Simulation summary

optB88-vdW//rev-vdW-DF2 gives the reaction Ru(EtCp)2* + H* → Ru(EtCp)* + EtCpH* on Ru(10-15) (EtCpH: 1-ethylcyclopentadiene) (remark: the same calculation in rev-vdW-DF2 missed its lab check; the saddle is only one stage's, and another may be higher; DFT didn't follow the whole path) an activation barrier with respect to the separately adsorbed reactants of 1.05 eV.

optB88-vdW//rev-vdW-DF2 predicts that the step from cyclo[CH(O)CHCH2CHCHCH]* and O* (initial state) to cyclo[CCH(O)CHCH2CHCH]* and OH* (final state) on the Ir(211) facet (remark: the same calculation in rev-vdW-DF2 missed its lab check) has an activation barrier with respect to the separately adsorbed reactants of 1.63 eV.

r2SCAN+rVV10//rev-vdW-DF2 predicts that the surface reaction CH3C(O)O(ads) + O(ads) → CH2C(O)O(ads) + OH(ads) on Rh(111) (remark: the same calculation in rev-vdW-DF2 missed its lab check; the slab's lower magnetic state isn't used) has an activation barrier with respect to the separately adsorbed reactants of 1.81 eV.

optB88-vdW//rev-vdW-DF2 predicts that the surface reaction CH2CCH(ads) + O(ads) → CH2CC(ads) + OH(ads) on Mo(111) (remark: the same calculation in rev-vdW-DF2 missed its lab check) has an activation barrier with respect to the separately adsorbed reactants of 1.38 eV.

rev-vdW-DF2 gives the reaction H2O* + O* → 2 OH* on Si-terminated C54-TiSi2(111) (remark: this method missed its lab check) an activation barrier with respect to the separately adsorbed reactants of 0.05 eV.

optB88-vdW//rev-vdW-DF2 predicts that the reaction Mo(N(CH3)2)2N* + H* → Mo(N(CH3)2)N* + HN(CH3)2* on Mo/N-terminated β-Mo2N(001) (remark: the same calculation in rev-vdW-DF2 missed its lab check; the saddle is only one stage's, and another may be higher; DFT didn't follow the whole path) has an activation barrier with respect to the separately adsorbed reactants of 1.54 eV.

rev-vdW-DF2 predicts that the surface reaction CH3C(CH2)NC(CH3)NC(CH2)CH2(ads) + O(ads) → CH3C(CH)NC(CH3)NC(CH2)CH2(ads) + OH(ads) on Cu(111) (remark: this method missed its lab check) has an activation barrier with respect to the separately adsorbed reactants of 0.73 eV.

r2SCAN+rVV10//rev-vdW-DF2 predicts that the surface reaction Rh(CH3CH(CH2)CH3)(PF3)2(ads) + H(ads) → Rh(PF3)2(ads) + CH3CH(CH3)CH3(ads) on Al/Rh-terminated RhAl(110) (remark: the same calculation in rev-vdW-DF2 missed its lab check) has an activation barrier with respect to the separately adsorbed reactants of 0.39 eV.

rev-vdW-DF2 gives the conversion of Ta(CH3)3Cl2* + H* to Ta(CH3)2Cl2* + CH4* on the N termination of ε-TaN(10-11) (remark: this method missed its lab check; a lower path, on which other bonds change too, may exist; a much lower path may exist) an activation barrier with respect to the separately adsorbed reactants of 1.71 eV.

r2SCAN+rVV10//rev-vdW-DF2 gives the surface reaction Mo(OH)* + H* → Mo* + H2O* on the Si-terminated Mo5Si3(110) surface (remark: the same calculation in rev-vdW-DF2 missed its lab check; probably too high; only an estimate, as no saddle converged) an activation barrier with respect to the separately adsorbed reactants of 2.02 eV.

RPBE//rev-vdW-DF2 predicts that the surface reaction Al(N(CH3)2)3(ads) + TiI4(ads) → Al(N(CH3)2)3I(ads) + TiI3(ads) on Al-terminated Al3Ti(110) (remark: close to its periodic image, so may depend on the cell's size; only an estimate, as no saddle converged) has an activation barrier with respect to the separately adsorbed reactants of 1.23 eV.

r2SCAN+rVV10//rev-vdW-DF2 predicts that the elementary step MoO(OH)(ads) + H(ads) → MoO(ads) + H2O(ads) on tetragonal MoSi2(112) with Si termination (remark: the same calculation in rev-vdW-DF2 missed its lab check; the saddle is only one stage's, and another may be higher; DFT didn't follow the whole path) has an activation barrier with respect to the separately adsorbed reactants of 1.67 eV.

RPBE//rev-vdW-DF2 gives the reaction ScCp2Cl* + AlH(CH3)2* → ScCp2* + AlH(CH3)2Cl* on Al/Sc-terminated Al3Sc(111) (remark: the path may rise further; only an estimate, as no saddle converged; further bonds break past the saddle) an activation barrier with respect to the separately adsorbed reactants of 1.11 eV.

RPBE//rev-vdW-DF2 gives the reaction CoCp(CO)2* + H* → Co(CO)2* + CpH* on Al/Co-terminated CoAl(110) (remark: the program warned about an electronic state; only an estimate, as no saddle converged) an activation barrier with respect to the separately adsorbed reactants of 1.43 eV.

optB88-vdW//rev-vdW-DF2 predicts that the surface reaction NH3(ads) + O(ads) → NH2(ads) + OH(ads) on Co(0001) (remark: the same calculation in rev-vdW-DF2 missed its lab check; a lower minimum lies just before the saddle) has an activation barrier with respect to the separately adsorbed reactants of 0.90 eV.

optB88-vdW//rev-vdW-DF2 gives the reaction TiCp(NH)* + H* → Ti(NH)* + CpH* on N/Ti-terminated TiN(100) (remark: the same calculation in rev-vdW-DF2 missed its lab check; only an estimate, as no saddle converged) an activation barrier with respect to the separately adsorbed reactants of 2.31 eV.